Computed values

With DFT-r2SCAN, we obtain for a Zn atom (bonded to 4 O at 1.93 to 2.04 Å) in amorphous InGaZnO4 (cooled at 270 K/ps) (defect-free, quenched sample 5) (remark: such values missed their lab check; a learned potential made the glass) a ⁶⁷Zn quadrupole coupling constant (C_Q) of 16.0 MHz and an EFG asymmetry parameter η of 0.84.